compound & symmetry & functional & remark & relative energy vs. Pc ordering [meV atom⁻¹] \\
\hline
CoFe3N4 & Amm2 & vdW-DF2 & doubtful: it includes the strain energy of another functional's geometry & -0.162 \\